Simulation summary

Compound; Symmetry; Functional; Average electron effective mass [m₀]
K2MgPuS4; P2/m; r2SCAN meta-GGA; 3.70